Relaxed structures from a DFT study of these cases:
- a Si dangling bond (backed by three N) with added F near the interface of Si3N4 on the polar faces of GaN
- a Si dangling bond (backed by three N) near the interface of Si3N4 on the polar faces of GaN

They can include metastable forms and reference structures, such as a clean host or a free molecule. Learned potentials proposed many of the starting structures, and made any amorphous part.

A periodic cell (FGa75H20N146Si50, charge +1, net moment 1 μB), relaxed in HSE06:
292
Lattice="11.4786 0 0 -0.4415 11.4701 0 -0.2932 -0.2245 23.9293" pbc="T T T"
H 7.393 10.231 0.022
N 10.211 1.224 0.478
N 0.069 6.631 0.554
N 9.268 4.387 0.713
N 6.251 4.918 0.73
N 1.733 0.439 0.838
N 7.058 1.944 0.802
N 3.925 2.729 0.8
N 0.839 3.568 0.847
N 2.213 8.854 0.826
N 10.586 9.636 0.798
N 4.34 11.087 0.767
N 3.119 5.768 0.854
N 8.362 7.347 0.947
N 5.323 8.065 0.88
N 7.477 10.383 1.013
Ga 8.79 2.488 1.292
Ga 6.579 0.245 1.433
Ga 3.424 0.911 1.437
Ga 0.462 1.684 1.379
Ga 5.759 3.14 1.436
Ga 11.028 4.875 1.444
Ga 4.826 6.24 1.37
Ga 1.842 7.025 1.358
Ga 10.184 7.844 1.376
Ga 0.893 10.186 1.392
Ga 9.282 10.959 1.356
Ga 2.659 4.08 1.467
Ga 7.928 5.554 1.481
Ga 3.966 9.325 1.481
Ga 7.046 8.598 1.571
N 0.396 1.742 3.344
N 8.837 2.501 3.287
N 1.735 7.083 3.341
N 10.149 7.846 3.328
N 9.26 10.936 3.318
N 6.573 0.188 3.388
N 3.515 0.951 3.389
N 5.7 3.252 3.375
N 2.619 3.997 3.403
N 11.014 4.829 3.353
N 7.923 5.543 3.39
N 4.867 6.304 3.353
N 3.95 9.357 3.4
N 0.854 10.124 3.361
N 7.042 8.606 3.47
Ga 1.725 0.45 3.989
Ga 10.134 1.235 4.009
Ga 7.052 1.982 3.97
Ga 3.942 2.729 4.034
Ga 0.851 3.508 4.007
Ga 9.256 4.264 3.999
Ga 6.144 5.026 4.023
Ga 3.073 5.805 3.972
Ga -0.006 6.601 4.026
Ga 8.391 7.333 4.03
Ga 5.265 8.073 4.049
Ga 2.161 8.858 4.015
Ga 10.573 9.646 3.991
Ga 7.49 10.421 4.016
Ga 4.381 11.153 4.046
N 7.031 1.984 5.934
N 9.24 4.274 5.943
N 3.047 5.807 5.938
N 10.553 9.649 5.944
N 1.713 0.459 5.958
N 10.118 1.225 5.965
N 3.927 2.743 5.978
N 0.835 3.512 5.957
N 6.139 5.032 5.961
N -0.041 6.584 5.967
N 8.367 7.344 5.965
N 5.248 8.093 5.983
N 2.152 8.876 5.963
N 7.476 10.414 5.963
N 4.365 11.16 5.99
Ga 6.579 0.207 6.601
Ga 3.469 0.966 6.619
Ga 0.405 1.733 6.628
Ga 8.785 2.492 6.593
Ga 5.697 3.244 6.593
Ga 2.602 4.027 6.599
Ga 11.004 4.79 6.597
Ga 7.906 5.553 6.569
Ga 4.805 6.3 6.598
Ga 1.737 7.087 6.593
Ga 10.126 7.879 6.606
Ga 7.022 8.624 6.576
Ga 3.915 9.371 6.605
Ga 0.833 10.153 6.621
Ga 9.237 10.912 6.616
N 8.765 2.501 8.542
N 5.674 3.241 8.542
N 10.997 4.796 8.547
N 7.886 5.57 8.504
N 4.791 6.293 8.544
N 1.721 7.095 8.535
N 7 8.631 8.519
N 3.895 9.361 8.546
N 6.554 0.199 8.56
N 3.453 0.973 8.574
N 0.396 1.734 8.599
N 2.583 4.026 8.556
N 10.113 7.91 8.553
N 0.822 10.156 8.592
N 9.22 10.915 8.575
Ga 9.209 4.305 9.129
Ga -0.052 6.608 9.14
Ga 8.337 7.36 9.12
Ga 5.236 8.088 9.135
Ga 10.092 1.233 9.196
Ga 6.998 1.983 9.187
Ga 3.902 2.758 9.21
Ga 0.838 3.522 9.239
Ga 6.131 5.023 9.152
Ga 3.014 5.807 9.196
Ga 2.135 8.866 9.22
Ga 7.447 10.4 9.185
Ga 4.323 11.145 9.168
Ga 1.713 0.449 9.28
Ga 10.55 9.684 9.283
N 8.329 7.386 11.036
N 10.056 1.252 11.139
N 9.186 4.345 11.054
N 6.128 4.993 11.102
N 2.986 5.814 11.144
N -0.079 6.645 11.06
N 5.229 8.056 11.072
N 4.268 11.1 11.104
N 6.983 1.968 11.157
N 3.885 2.77 11.17
N 0.815 3.54 11.236
N 2.125 8.845 11.182
N 7.42 10.399 11.156
N 1.713 0.441 11.266
N 10.54 9.751 11.318
Ga 10.944 4.878 11.648
Ga 6.467 0.161 11.704
Ga 8.763 2.571 11.699
Ga 7.856 5.63 11.704
Ga 4.782 6.258 11.69
Ga 10.071 7.907 11.736
Ga 6.98 8.593 11.7
Ga 3.912 9.29 11.736
Ga 3.488 0.974 11.845
Ga 0.344 1.725 11.845
Ga 5.658 3.229 11.766
Ga 1.651 7.063 11.815
Ga 2.587 4.064 11.914
Ga 9.115 11.009 11.856
Ga 0.905 10.122 12.005
H 3.792 1.148 13.447
H 0.205 1.532 13.392
N 6.075 -0.004 13.534
N 8.917 2.958 13.557
N 10.756 5.212 13.583
N 8.041 5.776 13.622
N 4.973 6.103 13.588
N 9.943 7.828 13.637
N 6.935 8.279 13.592
N 1.341 7.153 13.738
N 4 8.692 13.73
N 2.909 4.28 13.803
N 8.988 0.013 13.942
N 5.538 3.139 13.868
H -0.053 4.553 14.002
N 1.49 9.85 13.973
H 6.504 3.387 14.103
Si 9.115 4.584 14.073
Si 8.348 7.413 14.146
H 4.218 9.624 14.111
Si 5.439 7.615 14.175
Si 4.516 4.654 14.34
Si -0.275 6.846 14.266
H 0.406 2.674 14.443
Si 5.542 1.326 14.54
Si 2.313 8.375 14.461
H 9.282 10.992 14.496
Si 6.92 11.179 14.611
Si 8.785 1.722 14.712
N 0.509 3.408 15.148
N 7.202 1.373 15.273
Si 2.13 3.918 15.268
Si 0.821 10.619 15.28
N 1.463 0.826 15.547
N 9.169 4.353 15.744
N 10.597 10.688 15.71
N 4.601 0.47 15.878
N 10.03 1.861 15.941
N 3.312 2.769 15.881
N 5.615 7.651 15.89
N 8.401 7.829 15.861
N 6.537 10.158 15.903
N -0.463 6.771 16.026
Si 10.568 3.478 16.149
N 4.674 4.849 16.075
N 2.711 8.091 16.144
Si -0.159 0.839 16.31
Si 2.979 1.194 16.289
H 8.995 5.133 16.361
N 1.907 5.245 16.427
Si 6.971 8.569 16.427
Si 9.718 7.553 16.925
Si 4.287 7.974 16.851
N 1.191 10.055 16.931
Si 5.219 10.856 16.872
H 6.381 2.032 17.012
Si 4.529 3.356 16.955
Si 3.42 5.419 17.177
Si 0.45 5.775 17.156
Si -0.465 10.223 17.326
N 4.172 9.603 17.494
N 11.052 4.17 17.615
Si 2.435 9.189 17.59
N 5.654 2.329 17.671
N 2.567 1.383 17.941
H 6.735 5.891 17.913
N 10.202 8.923 17.947
N 11.221 0.367 18.046
N 3.935 6.769 18.049
N 6.81 0.083 18.135
N 9.295 6.392 18.122
N 7.026 8.739 18.145
N 3.545 4.043 18.228
H 2.022 0.65 18.367
H 8.84 2.113 18.583
N 0.496 6.799 18.569
Si 7.835 5.884 18.887
Si 7.319 10.326 18.867
Si 2.715 2.742 18.964
Si 5.827 1.207 19.071
Si 10.114 3.919 19.053
N 2.053 8.873 19.33
N 9.461 2.204 19.397
N 8.43 4.357 19.369
Si 10.485 6.512 19.372
Si 10.324 0.644 19.529
N 8.924 10.655 19.557
Si 6.455 8.091 19.714
Si 10.059 9.286 19.658
Si 4.071 6.397 19.759
N 4.94 -0.119 19.909
Si 1.462 7.335 19.936
N 1.356 3.066 19.994
N 5.085 4.994 19.952
N 3.945 2.284 20.061
N 10.947 4.993 20.082
N 2.423 5.942 20.237
N 4.822 7.953 20.233
N 6.453 2.375 20.256
N 7.437 6.824 20.283
N 9.842 7.765 20.334
N 6.614 9.725 20.312
N 2.151 0.352 20.504
Si 7.821 3.271 20.511
Si 5.041 3.419 20.632
Si 1.135 4.704 20.621
N -0.052 9.908 20.571
Si 1.702 10.09 20.579
Si 3.8 0.733 20.785
Si 4.753 9.726 20.788
Si 1.163 1.628 21.071
H -0.414 10.683 21.135
N 11.018 0.935 21.183
Si 8.642 7.352 21.488
N 0.634 7.418 21.579
H 0.077 8.268 21.565
N 3.118 9.895 21.671
Si 7.248 10.082 21.904
N 7.594 3.926 22.142
N 8.397 0.282 22.196
N 4.725 3.582 22.333
N 0.793 4.863 22.329
N 8.179 8.735 22.332
N 4.127 0.934 22.448
N 9.541 6.007 22.385
N 5.522 10.139 22.379
N 1.776 2.345 22.525
N 10.241 3.008 22.548
F 5.931 5.999 22.463
Si 9.863 1.228 22.582
H 7.643 0.762 22.704
Si -0.168 6.254 22.669
Si 9.11 4.348 22.886
Si 6.044 4.475 22.942
Si 4.06 10.819 22.949
Si 3.538 2.417 23.008
Si 0.482 3.372 23.062
H 1.97 8.635 23.735
H 10.211 9.397 23.711
H 5.087 7.903 23.793
H 8.008 7.269 23.868

A periodic cell (Ga75H21N146Si50), relaxed in r2SCAN:
292
Lattice="11.4786 0 0 -0.4415 11.4701 0 -0.2932 -0.2245 23.9293" pbc="T T T"
H 7.342 10.302 0.028
N 10.199 1.228 0.416
Ga 5.537 3.115 0.382
N 0.081 6.644 0.549
N 6.991 1.935 0.644
N 9.205 4.431 0.668
N 6.222 5.072 0.692
N 1.911 0.577 0.757
N 3.671 2.576 0.806
N 0.746 3.581 0.817
N 2.234 8.871 0.817
N 10.63 9.695 0.754
N 4.346 11.05 0.839
N 3.101 5.779 0.872
N 8.376 7.388 0.943
N 5.316 8.068 0.916
N 7.47 10.413 1.021
Ga 8.684 2.554 1.22
Ga 10.2 7.878 1.343
Ga 0.943 10.229 1.313
Ga 9.274 10.993 1.316
Ga 6.576 0.29 1.437
Ga 0.39 1.734 1.371
Ga 2.618 4.082 1.437
Ga 10.96 4.902 1.427
Ga 4.819 6.221 1.415
Ga 1.83 7.03 1.372
Ga 7.872 5.58 1.476
Ga 3.986 9.297 1.545
Ga 7.046 8.619 1.572
Ga 3.605 0.869 1.753
N 8.805 2.513 3.229
N 0.395 1.735 3.316
N 10.99 4.842 3.342
N 10.154 7.876 3.305
N 0.872 10.185 3.283
N 9.26 10.952 3.29
N 6.568 0.21 3.39
N 5.667 3.27 3.403
N 2.59 4.012 3.396
N 7.911 5.572 3.391
N 4.847 6.322 3.387
N 1.722 7.114 3.352
N 3.951 9.367 3.45
N 7.038 8.627 3.474
N 3.515 0.941 3.586
Ga 6.987 2.045 3.933
Ga 10.098 1.258 3.976
Ga 0.837 3.527 3.995
Ga 9.223 4.275 3.975
Ga 6.123 4.996 3.999
Ga 3.059 5.815 3.976
Ga -0.021 6.615 4.016
Ga 8.39 7.349 4.019
Ga 2.152 8.884 4.017
Ga 10.58 9.673 3.953
Ga 7.491 10.444 4.007
Ga 1.696 0.465 4.057
Ga 3.972 2.8 4.058
Ga 5.272 8.067 4.075
Ga 4.424 11.136 4.134
N 10.117 1.238 5.94
N 7.034 1.986 5.938
N 0.827 3.516 5.949
N 9.235 4.279 5.929
N 3.042 5.816 5.947
N 10.566 9.663 5.917
N 1.7 0.465 5.997
N 3.911 2.759 6.018
N 6.141 5.051 5.971
N -0.043 6.592 5.961
N 8.374 7.359 5.96
N 5.252 8.101 6.006
N 2.147 8.894 5.966
N 7.483 10.424 5.959
N 4.381 11.16 6.052
Ga 6.601 0.224 6.624
Ga 3.474 0.982 6.64
Ga 0.391 1.748 6.639
Ga 8.777 2.5 6.586
Ga 5.701 3.257 6.584
Ga 2.593 4.037 6.614
Ga 10.995 4.796 6.587
Ga 7.903 5.563 6.561
Ga 4.809 6.3 6.605
Ga 1.735 7.095 6.592
Ga 10.129 7.892 6.597
Ga 7.03 8.634 6.582
Ga 3.917 9.368 6.631
Ga 0.829 10.156 6.645
Ga 9.245 10.923 6.602
N 8.776 2.502 8.542
N 5.685 3.243 8.548
N 11.007 4.798 8.541
N 7.898 5.574 8.503
N 1.732 7.098 8.536
N 10.126 7.917 8.549
N 7.012 8.635 8.526
N 6.568 0.199 8.581
N 3.461 0.972 8.593
N 0.402 1.736 8.607
N 2.586 4.029 8.572
N 4.8 6.294 8.555
N 3.904 9.359 8.566
N 0.832 10.155 8.607
N 9.234 10.916 8.566
Ga 9.22 4.307 9.128
Ga -0.04 6.609 9.138
Ga 8.351 7.361 9.122
Ga 5.25 8.084 9.148
Ga 10.099 1.233 9.203
Ga 7.007 1.988 9.196
Ga 3.915 2.761 9.221
Ga 6.144 5.022 9.157
Ga 3.026 5.808 9.207
Ga 2.147 8.863 9.235
Ga 7.463 10.402 9.197
Ga 4.335 11.146 9.186
Ga 1.723 0.452 9.295
Ga 0.845 3.524 9.252
Ga 10.559 9.687 9.293
N 8.352 7.383 11.038
N 10.071 1.243 11.143
N 9.206 4.343 11.052
N 6.15 4.988 11.111
N -0.054 6.64 11.059
N 5.252 8.048 11.085
N 4.285 11.096 11.122
N 6.999 1.962 11.166
N 3.905 2.763 11.18
N 0.834 3.53 11.249
N 3.01 5.806 11.154
N 2.151 8.836 11.19
N 7.438 10.395 11.165
N 1.728 0.434 11.277
N 10.562 9.747 11.325
Ga 6.484 0.156 11.727
Ga 8.78 2.566 11.697
Ga 10.966 4.872 11.655
Ga 7.878 5.627 11.712
Ga 4.804 6.25 11.712
Ga 10.097 7.902 11.737
Ga 7.003 8.589 11.71
Ga 5.677 3.223 11.784
Ga 1.679 7.053 11.822
Ga 3.938 9.284 11.758
Ga 3.502 0.97 11.87
Ga 0.357 1.713 11.861
Ga 2.61 4.055 11.934
Ga 9.132 11.002 11.88
Ga 0.936 10.109 12.018
H 0.21 1.508 13.398
H 3.785 1.129 13.457
N 8.938 2.947 13.549
N 6.096 -0.019 13.558
N 10.789 5.199 13.585
N 8.077 5.775 13.63
N 5.009 6.091 13.611
N 9.989 7.82 13.635
N 6.973 8.279 13.6
N 1.395 7.128 13.743
N 4.053 8.673 13.749
N 2.951 4.262 13.812
N 9.013 -0.015 13.94
N 5.577 3.129 13.876
H -0.018 4.536 14.004
N 1.573 9.82 13.967
H 6.548 3.373 14.106
Si 9.143 4.57 14.076
H 4.261 9.61 14.13
Si 8.391 7.417 14.15
Si 5.485 7.602 14.2
Si -0.226 6.834 14.265
H 0.445 2.652 14.442
Si 4.556 4.638 14.37
Si 2.378 8.333 14.486
H 9.316 10.963 14.488
Si 5.58 1.316 14.579
Si 6.949 11.163 14.635
Si 8.819 1.707 14.707
N 0.546 3.391 15.144
N 7.243 1.365 15.288
Si 2.171 3.889 15.276
Si 0.897 10.598 15.26
N 1.519 0.803 15.545
N 9.191 4.317 15.741
N 10.667 10.636 15.661
N 4.641 0.445 15.916
N 10.088 1.826 15.895
N 3.359 2.727 15.873
N 5.671 7.64 15.911
N 8.45 7.851 15.858
N -0.397 6.774 16.013
N 6.576 10.167 15.951
N 4.704 4.816 16.105
Si 10.604 3.448 16.158
N 2.79 8.03 16.176
Si -0.118 0.793 16.276
Si 3.019 1.17 16.32
H 9.035 5.105 16.357
N 1.944 5.236 16.407
Si 7.016 8.572 16.45
Si 9.791 7.568 16.889
Si 4.358 7.909 16.917
N 1.272 10.018 16.902
Si 5.24 10.851 16.933
Si 4.533 3.328 17.007
H 6.393 2.021 17.116
Si 3.435 5.371 17.218
Si 0.486 5.731 17.15
Si -0.384 10.182 17.286
N 11.054 4.193 17.6
Si 2.487 9.146 17.604
N 4.221 9.562 17.553
N 5.674 2.345 17.768
H 6.771 6.065 17.831
N 10.286 8.898 17.925
N -0.183 0.297 17.992
N 2.645 1.337 17.988
N 9.374 6.42 18.076
N 4.042 6.678 18.115
N 6.78 0.093 18.212
N 3.492 3.986 18.224
N 7.032 8.734 18.163
H 2.111 0.586 18.401
H 8.671 2.15 18.522
N 0.58 6.714 18.592
Si 7.896 5.99 18.775
Si 7.302 10.321 18.886
N 9.555 2.186 19.024
Si 2.701 2.725 19.002
Si 10.001 3.867 19.008
Si 5.883 1.263 19.215
Si 10.245 0.657 19.342
N 8.299 4.406 19.268
N 2.077 8.818 19.331
Si 10.538 6.479 19.365
N 8.911 10.627 19.461
Si 10.072 9.27 19.622
Si 6.457 8.09 19.734
Si 4.251 6.218 19.839
Si 1.588 7.232 19.937
N 1.255 2.99 19.957
N 4.921 -0.035 20.067
N 10.874 4.934 20.064
N 5.39 4.866 20.214
N 7.488 6.848 20.243
N 3.753 2.352 20.294
N 2.527 5.811 20.269
N 9.885 7.746 20.305
N 4.854 7.881 20.291
N 6.572 9.728 20.329
N 6.395 2.448 20.42
Si 7.088 4.027 20.405
N 2.076 0.285 20.504
Si 1.077 4.616 20.601
N -0.075 9.861 20.59
Si 1.676 10.019 20.58
Si 4.72 9.696 20.824
Si 3.682 0.769 20.879
Si 0.97 1.537 20.939
N 10.844 0.904 21.022
Si 4.908 3.339 20.961
H -0.443 10.686 21.073
Si 8.69 7.361 21.468
H 0.138 8.19 21.51
N 0.704 7.342 21.554
N 3.076 9.767 21.699
Si 7.212 10.066 21.921
N 7.447 4.407 22.094
N 8.307 0.253 22.177
N 0.745 4.772 22.315
N 8.187 8.737 22.31
N 9.586 6.057 22.381
N 5.478 10.101 22.429
Si 9.745 1.24 22.454
N 1.284 2.072 22.534
N 10.038 3.022 22.484
H 5.671 6.36 22.493
N 3.797 0.785 22.598
H 7.536 0.767 22.629
N 4.823 3.703 22.589
Si -0.135 6.227 22.658
Si 8.984 4.432 22.813
Si 5.941 4.955 22.861
Si 0.233 3.326 23.029
Si 3.991 10.711 22.998
Si 2.509 1.427 23.513
H 2.039 8.609 23.727
H 10.227 9.441 23.664
H 5.054 7.907 23.827
H 8.011 7.307 23.861
